Computed values

According to r2SCAN meta-GGA, an interstitial O2 molecule in amorphous In-Ga oxide (In:Ga = 1:1) (at a site beside a void where it rests at charge 0 as a triplet O2 molecule, with O bonded to no metal, and O bonded to no metal, Fermi level at the conduction band minimum, against O2 gas) (remark: a learned potential made the glass; not checked against measurements, and a related check on crystals missed; without dispersion; one site in one model) has a formation energy (charge 0) of 0.57 eV, a formation energy (charge -1) of 0.36 eV and a formation energy (charge -2) of 0.62 eV. According to HSE06 (partly with r2SCAN force constants) + T-matrix and Boltzmann transport, an O_{i} center in β-silicon nitride (q = -2, defect density 1×10²⁰ cm⁻³, RTA at 300 K, without phonon-carrier scattering) (remark: the same calculation in r2SCAN missed its lab check on dopants that give free carriers; the defect's scattering is probably a little low; this method makes the pure crystal's conductivity far too high) has a phonon frequency (below which 50% of the heat is carried) of 3.4 THz and a phonon mean free path (below which 50% of the heat is carried) of 440 nm. According to RPBE//rev-vdW-DF2, Zn(C2H5)2F* + MoF4* → Mo(C2H5)F4* + Zn(C2H5)F* on Mo(110) (remark: this method puts whole depositions too far uphill; a bond is so stretched that an adsorbate may be little more than its pieces) has a reaction energy (each species adsorbed separately) of 0.37 eV. According to RPBE//rev-vdW-DF2, the reaction Mo(PF3)* → Mo* + PF3* on Si-terminated Mo3Si(110) (remark: no saddle was found on the path) has an energy of the proposed path's top above the adsorbed reactant of 1.02 eV. According to LAK on r2SCAN geometries, an In atom (bonded to 6 O; 3.60 Å from the defect) at an O vacancy holding one H (charge -1; as H on metal; the missing O was bonded to 1 In, 1 Ga and 1 Zn; nearest metals Ga at 1.8 Å, Zn at 2.0 Å, In at 2.5 Å, Zn at 3.0 Å and Zn at 3.3 Å) in a-InGaZnO (In:Ga:Zn = 2:1:2) (remark: such values missed their lab check, which had only other elements; a learned potential made the glass; it may ionize in a larger cell; metals trap two of the electrons, and in HSE06 such forms are almost never as stable as charge +1; includes a lasting rearrangement of the glass) has a quadrupole coupling C_Q of ¹¹⁵In of -152 MHz. According to ωB97M-V/SMD//B3LYP-D4, the aqueous cleavage of the As-O bond of As(OH)2-OAs(OH)2 (a cluster model of the native oxide of a III-V compound of As) by HF (3 further explicit waters, etchant at 1 mol/L, direct path with no adduct) (remark: this method missed its lab check) has an electronic energy of the reactant complex relative to the separated reactants of -36.6 kJ/mol, an electronic energy of the transition state relative to the separated reactants (As-F forms, As-O breaks and 4 H transfers) of 28.5 kJ/mol and an electronic energy of the product complex relative to the separated reactants of -49.4 kJ/mol. According to r2SCAN+rVV10//rev-vdW-DF2, the reaction Hf(N(CH3)2)3N* → Hf(N(CH3)2)3* + N* on Hf/N-terminated HfN(100) (remark: this method puts whole depositions too far uphill; the program warned about an electronic state) has a reaction energy (each species adsorbed separately) of 2.65 eV. At the RPBE + harmonic transition-state theory on rescaled r2SCAN geometries and vibrations level, H_{i} diffusion in hexagonal ZrB2 (zirconium diboride) (space group P6/mmm) (without tunneling correction, along the fastest diffusion direction, parallel to the (001) plane, p(H2) = 1 bar, dilute-solution approximation, compound formation ignored) (remark: not checked against measurements) shows a log10 of the permeability in atoms/(m s) (100 °C) of -9.0, a log10 of the permeability in atoms/(m s) (400 °C) of 3.5 and a log10 of the permeability in atoms/(m s) (800 °C) of 9.2. According to r2SCAN-D4//ωB97X-D3(BJ), the product adduct of the vapor-phase abstraction step MoBr4 + CH3 → MoBr3 + CH3Br (2S + 1 = 4) (remark: not checked against measurements) has an enthalpy at 298 K relative to the separated reactants of -12.8 kJ/mol. According to DFT (PBEsol), Al-substituted polar orthorhombic HfO2 with Al on 12.5% of cation sites and 3.12% of the O sites vacant to compensate it ((001)-oriented film at +2% biaxial strain, single Hf28Al4O62 special quasirandom structure) (remark: not checked against measurements; a more distorted form of the stress-free polar phase is lower) has a mean static permittivity (at fixed strain) of 26.3, a static permittivity normal to the film (at fixed strain) of 29.3, a mean optical permittivity of 4.85, a static permittivity along the long axis a (at fixed strain) of 21.1, a static permittivity along b (at fixed strain) of 28.5 and a static permittivity along the polar axis c (at fixed strain) of 29.3. At the ωB97X-D3(BJ) level, gaseous TaF5(py) (name: pentafluoro(pyridine)tantalum) shows a shortest Ta-F distance (center to ligand) of 1.863 Å, a longest Ta-F distance (center to ligand) of 1.891 Å, a Ta-N distance of 2.296 Å, a smallest F-Ta-F angle of 88 degrees, a largest F-Ta-F angle of 165 degrees and a smallest F-Ta-N angle of 82 degrees. According to ωB97M-V/SMD//B3LYP-D4, the aqueous-phase reaction between SiF3(CH2CH2SiH3) and H2O forming SiH3(CH2CH3) and SiF3(OH) (undissociated solutes at 1 mol L⁻¹ in pure water, no explicit solvent molecules) (remark: checked against only a few measurements) has a Gibbs energy of reaction at 25 °C of -92.7 kJ/mol and an electronic energy of reaction of -78.2 kJ/mol.